Calculated properties

HSEsol gives Hg₆Mg₂SeSTe₆ in Pm, monoclinic (remark: doubtful: it includes the strain energy of another functional's geometry) a mixing enthalpy with respect to R3m MgHg₃SeTe₃ and R3m MgHg₃STe₃ of -0.912 meV atom⁻¹.